- Al8 As7 Sb1 [F-43m], Zn_i, alloy with an ordered atomic arrangement: DD-RSH-CAM (remark: a lower state may be missing; this method missed its lab check) transition level above valence band (+2/+1) 1.03 eV, transition level below conduction band (+2/+1) 0.75 eV, transition level above valence band (+1/0) 1.28 eV, transition level below conduction band (+1/0) 0.51 eV
- rutile GeO2 [P4_2/mnm], W_Ge, μ_tot(q = +2) = 0 μB, μ_tot(q = +1) = 1 μB: HSE06 + one-dimensional multiphonon theory (remark: other routes probably dominate; such values missed their lab check badly, and real capture can be far faster) direct multiphonon capture cross-section at 300 K (electron capture at charge +2) 4.9e-19 cm², direct multiphonon capture cross-section at 150 K (electron capture at charge +2) 4.5e-19 cm², direct multiphonon capture cross-section at 450 K (electron capture at charge +2) 1e-18 cm², direct multiphonon capture coefficient at 300 K (electron capture at charge +2) 1.1e-11 cm³/s, activation energy of the capture cross-section near 300 K (electron capture at charge +2) 0.03 eV
- monoclinic HfO2, Ag_Hf, charge 0, spin 1/2, about C1 symmetry, nucleus: O with 2 Hf at 2.07 to 2.10 Å and 1 O at 2.36 Å, with the most spin: DD-PBE0 on HSE06 geometries isotropic ¹⁷O hyperfine coupling a -42.5 MHz, axial ¹⁷O hyperfine coupling b (A∥ = a + 2b) -117 MHz, quadrupole coupling eQVzz/h of ¹⁷O -13.0 MHz, net spin on the atom (in its Voronoi cell) 0.765 electrons
- silicon (amorphous, hydrogenated, 10 at.% H, cell formula H12Si108), reaction Si-H + H2S → Si-SH + H2 of one molecule with one Si-H bond, scissile Si–H bond of 1.49 Å, picked for low TS energy, attacked Si bound to 1 H and 3 Si, leaving H bound to 1 Si: PBE0-D3(BJ) on r2SCAN+rVV10 geometries (remark: a learned potential made the glass) theoretical gap of the cell at Γ (before the molecule comes) 2.33 eV, theoretical gap of the cell at Γ (with the molecule beside it, before it reacts) 2.33 eV, theoretical gap of the cell at Γ (at the transition state) 1.88 eV, theoretical gap of the cell at Γ (in the product) 2.29 eV
- aqueous cleavage of the B-O bond of BF2-OSi(OH)3 (a cluster model of borosilicate glass) by HO2⁻ (keeping its O-O bond), microsolvated by 3 extra waters, 1 mol/L etchant, associative route: PBE0-D3(BJ)/SMD//B3LYP-D4 (remark: this method missed its lab check; in ωB97M-V/SMD it lies below a neighboring minimum, so is no barrier from that side) Gibbs energy of the second transition state relative to the separated reactants (H transfer, 25 °C) -51.8 kJ/mol
- H_i in a-In-Sn-Zn-O (In:Sn:Zn = 4:1:1): HSE06 (relaxed in HSE06) (remark: a learned potential made the glass; not checked against measurements; leaves out levels buried in the valence band; some of its traps are shallow in r2SCAN, and may ionise in a larger cell) standard deviation over sites of the filled Kohn-Sham defect level (charge -1, as a hydroxyl beside two trapped electrons) 0.37 eV
- amorphous ternary oxide containing gallium and zinc in a mole ratio of 1 to 5, Zn atom (bonded to 4 O; 3.31 Å from the defect) at interstitial H (charge -1; as H on metal; nearest metals Zn at 1.6 Å, Ga at 2.6 Å, Zn at 2.7 Å, Zn at 3.0 Å and Ga at 3.0 Å): HSE06 on r2SCAN geometries (remark: such values missed their lab check; a learned potential made the glass; usually not the lowest form at this charge; includes a lasting rearrangement of the glass) quadrupole coupling C_Q of ⁶⁷Zn 16.4 MHz
- reaction H2* + Cl* → HCl* + H* on Si-terminated PtSi(011) (axes b < a < c) precovered with 6.3 Cl per nm², 1.58 nm² surface supercell: rev-vdW-DF2 (remark: this method missed its lab check on clean surfaces' barriers; the layer rearranges into a higher form than its reference, and a lower one may exist) activation barrier from the separately adsorbed reactants 0.77 eV
- RuCp2 adsorbed on diamond(111), with one H on each top C atom, adsorbed as the whole molecule, 1.14 per square nanometre: r2SCAN+rVV10 deformation energy of the surface 0.00 eV, deformation energy of the adsorbate 0.00 eV, interaction energy of the deformed adsorbate and surface -0.46 eV, nonlocal dispersion term of the adsorption energy -0.41 eV
- Pt at the [1-100](11-21) STGB in hcp Ru (tilt axis [1-100], boundary plane (11-21)), on an Ru site in the boundary plane, one solute per 0.84 nm²: DFT-r2SCAN (remark: this method missed its lab check) segregation energy from a substitutional site in bulk Ru (negative if bound) -0.15 eV
- clean (111) facet of bixbyite-structured In2O3, O atom (bonded to C, and to 2 In of the surface) of intact adsorbed HCOOH, 0.56 nm⁻² coverage: PBEsol ΔSCF on r2SCAN+rVV10 geometries (remark: at best metastable, as a reacted form is lower; a bond of the surface opens) core-level O 1s binding energy (from the vacuum level of the adsorbate-free surface, calibrated to one measured line) 536.01 eV, core-level O 1s binding-energy shift (relative to the substrate's own line) 0.90 eV
- Al1 Ir1 [Pm-3m], Br interstitial migration, HBr/H2 atmosphere at 1 bar per gas, treated as a dilute solid solution with no compound precipitation: PBEsol + harmonic transition-state theory on rescaled r2SCAN geometries and vibrations (remark: not checked against measurements; the real crystal is probably full of vacancies, unlike this ideal one; the small cell strains the interstitial, raising its energy; the small cell strains the saddle, raising its energy) log10 of the permeability in atoms/(m s) (100 °C) -141.3, log10 of the permeability in atoms/(m s) (400 °C) -70.8, log10 of the permeability in atoms/(m s) (800 °C) -38.0
- In1 P1 [F-43m], Ga on P's site at the In core of the 30° Shockley partial, Burgers vector 1/6⟨112⟩, line along ⟨110⟩, glide plane (111), core structure: glide set, with its core atoms paired along the line, one defect per 16.7 Å of line: HSE06 on r2SCAN geometries (remark: not checked against measurements) most stable charge state (at the core, Fermi level 65% of the way up the gap) 0.00 e, most stable charge state (in the bulk, Fermi level 65% of the way up the gap) -1 e, transition level above the bulk valence band (+1/0, in the bulk) 0.52 eV, transition level above the bulk valence band (0/-1, in the bulk) 0.77 eV, transition level above the bulk valence band (-1/-2, in the bulk) 1.09 eV
- amorphous ternary oxide containing indium and gallium in a mole ratio of 1 to 5, O atom (neighbours Ga at 1.85 Å (which has 4 O), Ga at 1.88 Å (4 O), Ga at 1.97 Å (4 O); 2.48 Å from the defect) at an O vacancy (charge +2; the missing O was bonded to 4 Ga; nearest metals Ga at 2.1 Å, Ga at 2.3 Å, Ga at 2.4 Å, Ga at 2.7 Å and Ga at 3.1 Å): r2SCAN ΔSCF (remark: not checked against measurements; a learned potential made the glass; includes a lasting rearrangement of the glass; without the cell's charged background, about 0.2 eV higher per unit of positive charge) core-level O 1s binding-energy shift (relative to its element's mean in the defect-free film) 0.80 eV
- Ga1 N1, Cd_Ga–V_Ga complex, μ_tot(q = +2) = 2 μB, μ_tot(q = +1) = 1 μB: DD-r2SCAN (remark: the same atoms are lower as another defect; such values missed their lab check) vertical emission energy if radiative (electron capture at charge +2) 2.19 eV, vertical photoionization energy (electron release from charge +1) 3.58 eV, vertical emission energy if radiative (hole capture at charge +1) 0.11 eV, vertical photoionization energy (hole release from charge +2) 1.50 eV
- clean (110) surface of tantalum, C atom (in C3H7O; bonded to 3 H and C; one of 2 alike) of reacted iPrOH (split into C3H7O (on Ta) and H (on Ta)), 0.81 nm⁻² coverage: RPBE ΔSCF on r2SCAN+rVV10 geometries (remark: not checked against measurements; other products may be lower) core-level C 1s binding-energy shift (relative to C bonded to 3 H and C in gaseous iPrOH, a mean over 2 such atoms, after adding the adsorbate-free surface's work function) -1.07 eV
- gas-phase dissociative ionization e⁻ + CrCpF → CrF⁺ + Cp + 2 e⁻: r2SCAN-D4//ωB97X-D3(BJ) (remark: not checked against measurements) thermochemical threshold energy at 0 K 11.34 eV
- As1 Ga1, Si_As–Li_i complex, defect charge 0, point group C3v: RPBE at r2SCAN's lattice bond length Li-Si (at the defect, 64-site cell, one k-point) 2.469 Å, mean distance from Si to 4 Ga neighbours (for the defect's Si, 64-site cell, one k-point) 2.397 Å
- S at a subsurface interstitial site of W(100), S in its lowest-energy position at 2.15–4.3 Å depth, 1.2 atoms nm⁻²: rev-vdW-DF2 (remark: a host atom moved far off its site) largest displacement of a host atom 1.46 Å, strain energy of the host lattice 3.78 eV
- Ti-O bond breaking by H3PO4(aq) in TiO2 modeled as a Ti(OH)F2-OTi(OH)3 cluster, 1 M etchant, 3 more waters treated explicitly, bond from the metal to the incoming group forms first: ωB97M-V/SMD//B3LYP-D4 (remark: this method missed its lab check; the change with temperature is unreliable; the metal has fewer neighbors than in many solids, so may react far more easily than its film; the metal may hold too few waters; ωB97M-V's barriers on metals are below measured ones; forms with a further bridge, which can be much lower, were left out) Gibbs energy barrier at 80 °C (largest rise from the reactants or any minimum reached first) 56.1 kJ/mol, log10 of the Eyring rate per bond in s⁻¹ (80 °C, 1 mol/L of etchant) 4.6, Gibbs energy barrier at 160 °C (largest rise from the reactants or any minimum reached first) 57.2 kJ/mol, log10 of the Eyring rate per bond in s⁻¹ (160 °C, 1 mol/L of etchant) 6.1
- amorphous phase of In-Ga-Zn-O with 5:1:6 cation stoichiometry, O vacancy with one H 2.7 Å away (charge 0; as H on metal; the missing O was bonded to 1 In and 3 Zn; the metals nearest to the vacant site are Zn at 1.9 Å, Zn at 2.0 Å, In at 2.2 Å, Zn at 2.2 Å and Zn at 3.1 Å): LAK on r2SCAN geometries (remark: not checked against measurements; a learned potential made the glass; it may ionize in a larger cell; this form is never the stable one in HSE06) standard deviation of the whole ESR pattern from In, Ga and H hyperfine splittings 36.4 mT, standard deviation of the whole ESR pattern from In, Ga and H hyperfine splittings (without the nucleus that adds most) 26.6 mT, participation ratio of the spin (as a share of a cell of about 160 atoms) 0.096
- H-covered buckled-dimer Si0.5Ge0.5(100)-p(2×2) (4.9 H per nm², starting from the bare surface), removal of one surface atom as GeH4(g), surface unit cell of 1.23 nm²: r2SCAN+rVV10 (remark: not checked against measurements; an upper bound; one random arrangement of the alloy) removal energy (at the easiest site found, with any ligands taken from the surface) 5.30 eV
- alpha-quartz SiO2 [P3221], Bi on Si's site, charge 0, spin 1/2, about C1 symmetry: r2SCAN on HSE06 geometries net spin on all the Bi atoms 0.22 electrons, net spin on all the O atoms 0.77 electrons, net spin on all the Si atoms 0.01 electrons
- cubic Y2O3 [Ia-3], Ge on Y's site next to N on O's site, charge +3, spin 1/2, on the Y site with 6 O at a mean 2.28 Å, about C1 symmetry, nucleus: N with 1 O at 1.35 Å, 1 Ge at 1.90 Å and 1 Y at 3.13 Å, part of the defect and with the most spin: DD-PBE0 on HSE06 geometries isotropic ¹⁴N hyperfine coupling a 31.6 MHz, axial ¹⁴N hyperfine coupling b (A∥ = a + 2b) 37.1 MHz, quadrupole coupling eQVzz/h of ¹⁴N -4.34 MHz, net spin on the atom (in its Voronoi cell) 0.725 electrons